Computed values

1. clean Si(111)-2×2 with adatoms, reaction GeCl4(g) → GeCl3* + Cl* (dissociative adsorption; GeCl3 goes to the Si rest atom and Cl to the Si adatom) at an adatom and the nearest rest atom (bare Si and bare Si), 1.54 nm² cell: r²SCAN+rVV10 change in the cell's outward dipole (after the step, with any gaseous product gone, from the surface before the step) -0.37 e Å
2. β-Si$_3$N$_4$(0001) slab capped with 6.0 OH/nm² and 6.0 NH/nm², etch step (*N)SiF3 + HF(g) → *NH + SiF4(g) (HF breaking the last Si-N back bond, with a neighbouring group of the surface as the proton's relay; once the site has reacted with 2 HF), 1.50 nm² supercell: r²SCAN+rVV10 (remark: the surface is metastable, as it has a lower form) change in the cell's outward dipole (after the step, with any gaseous product gone, from the surface before the step) 0.48 e Å
3. H/Ge(100)-(2×1) with H-Ge-Ge-H dimers, etch step (*Ge)GeBr3 → *GeBr + GeBr2(g) (GeBr2 leaving; once the site has reacted with 2 HBr), 1.28 nm² supercell: r²SCAN+rVV10 (remark: the saddle covers only part of the step) change in the cell's outward dipole (at the transition state, from the surface before the step) -0.22 e Å, Hirshfeld charge of the reacting Br atom (at the transition state) -0.07 e
4. α-cristobalite SiO$_2$(101) surface with 4.9 single silanols/nm², etch step (*CH2)SiF3 + HF(g) + NH3(g) → *CH3 + NH3(g) + SiF4(g) (HF breaking the last Si-C back bond, with NH3 as the proton's relay), 1.63 nm² supercell: r²SCAN+rVV10 (remark: the saddle covers only a later part of the step) change in the cell's outward dipole (at the transition state, from the surface before the step) -0.27 e Å
5. amorphous Si2N2O with 1.7 NH2, 3.4 OH and 3.4 NH per nm², etch step (*NH)2(*O)Si(OH) + HCl(g) → (*NH)2SiCl(OH) + *OH (HCl breaking the Si-O back bond), at the Si that starts bonded to O at 1.62, O at 1.66, N at 1.70 and N at 1.73 Å, whose 1.66 Å bond breaks, 1.18 nm² cell: r²SCAN+rVV10 (remark: one patch of a glass that a learned potential made; one site of one small amorphous model; the saddle covers only a later part of the step; the surface is metastable, as it has a lower form) change in the cell's outward dipole (at the transition state, from the surface before the step) -0.13 e Å, Hirshfeld charge of the reacting O atom (at the transition state) -0.19 e, Hirshfeld charge of the reacting Si atom (at the transition state) 0.51 e, Hirshfeld charge of the reacting Cl atom (at the transition state) -0.18 e, Hirshfeld charge of the reacting H atom (at the transition state) 0.17 e
6. (2×1) Si$_{0.5}$Ge$_{0.5}$(100) with one hydrogen atom chemisorbed on each atom of the surface dimers, etch step (*Ge)2(*SiH)Ge• + CCl4(g) → (*Ge)2(*SiH)GeCl + CCl3(g) (the dangling bond taking Cl from CCl4), 1.22 nm² supercell: r²SCAN+rVV10 (remark: one random arrangement of the alloy) change in the cell's outward dipole (at the transition state, from the surface before the step) -0.12 e Å, Hirshfeld charge of the reacting Ge atom (at the transition state) 0.03 e, Hirshfeld charge of the reacting C atom (at the transition state) 0.09 e, Hirshfeld charge of the reacting Cl atom (at the transition state) -0.07 e, change in the cell's outward dipole (after the step, with any gaseous product gone, from the surface before the step) -0.21 e Å
7. hydroxylated monoclinic HfO$_2$($\bar{1}$11), with 2.3 terminal OH and 2.3 bridging OH per nm², reaction O-H* + AlHMe2 → O-AlMe2* + H2 (first ligand exchange), 1.31 nm² surface cell: r²SCAN+rVV10 change in the cell's outward dipole (after the step, with any gaseous product gone, from the surface before the step) -0.02 e Å